crystal & symmetry & case & method & remark & defect formation energy [eV] \\
\hline
AlBrI$_{2}$ & Cm & neutral aluminum-site vacancy, 36 atoms per supercell, pure elements as reference & optPBE-vdW & doubtful: it includes the strain energy of another functional's geometry & 4.03 \\
TiMoS2Se2 & P3m1 & neutral Mo vacancy, 24-atom cell, from the pure elements & r2SCAN meta-GGA & doubtful: it includes the strain energy of another functional's geometry & 5.49 \\
elpasolite-type K$_{2}$LiFeF$_{6}$ & Fm$\bar{3}$m & neutral potassium-site vacancy, 30 atoms per supercell, pure elements as reference & r2SCAN+rVV10 & doubtful: it includes the strain energy of another functional's geometry & 6.24 \\
Sr$_{2}$Zn$_{3}$Ga$_{4}$Ge & P$\bar{4}$m2 & neutral germanium-on-gallium antisite defect (site 3 of 3), 30 atoms per supercell, pure elements as reference & r2SCAN+D3(BJ) & - & 0.16 \\
YNiZn$_{11}$ & P$\bar{1}$ & neutral nickel-on-zinc antisite defect (next to 10 Zn), 26 atoms per supercell, pure elements as reference & WC & doubtful: it includes the strain energy of another functional's geometry & -0.37 \\
Ga$_{7}$As$_{2}$Sb$_{5}$ & Cm & neutral antimony-site vacancy (site 1 of 5), 42 atoms per supercell, pure elements as reference & r2SCAN meta-GGA & doubtful: a label or description may not fit the structure that was computed & 2.83 \\
In$_{3}$Ga$_{5}$P$_{5}$As$_{3}$ & Pmm2 & neutral indium-site vacancy (next to 2 As and 2 P), 32 atoms per supercell, pure elements as reference & MACE-MPA-0 (machine-learned potential) & - & 1.92 \\
MgVRuCo & F$\bar{4}$3m & neutral ruthenium-on-magnesium antisite defect, 32 atoms per supercell, pure elements as reference & DFT (PBEsol) & - & 1.25 \\
LaIrAuAl$_{5}$ & Imm2 & neutral gold-site vacancy, 32 atoms per supercell, pure elements as reference & r2SCAN meta-GGA & - & 2.20 \\
Ca$_{2}$Pd$_{2}$Si & Fdd2 & neutral palladium-on-calcium antisite defect, 30 atoms per supercell, pure elements as reference & r2SCAN+SOC & doubtful: it includes the strain energy of another functional's geometry & 1.18 \\
Sr$_{2}$Zn$_{3}$Al$_{5}$ & P$\bar{4}$m2 & neutral zinc-on-aluminum antisite defect (site 2 of 4), 30 atoms per supercell, pure elements as reference & MACE-MPA-0 (machine-learned potential) & - & 0.02 \\
LaTi$_{2}$Rh$_{2}$ & I4/mmm & neutral titanium-on-lanthanum antisite defect, 25 atoms per supercell, pure elements as reference & r2SCAN+SOC & doubtful: it includes the strain energy of another functional's geometry & 2.10 \\
PtNb$_{2}$S$_{6}$ & - & neutral sulfur-site vacancy (site 1 of 3) in a sheet, 27 atoms per supercell, pure elements as reference & WC & - & 2.70 \\
HfNb$_{2}$Ti$_{3}$C$_{6}$ & C2/m & neutral carbon-site vacancy (site 2 of 2), 36 atoms per supercell, pure elements as reference & DFT (PBEsol) & - & 0.58 \\
Ca$_{4}$Mg$_{3}$H$_{14}$ & P31m & neutral magnesium-on-calcium antisite defect (site 2 of 2), 63 atoms per supercell, pure elements as reference & DFT-LDA & doubtful: it includes the strain energy of another functional's geometry & 2.86 \\
AuAg$_{5}$In$_{2}$ & Pbam & neutral gold-site vacancy, 32 atoms per supercell, pure elements as reference & PET-MAD-S 1.6 (machine-learned potential) & - & 0.75 \\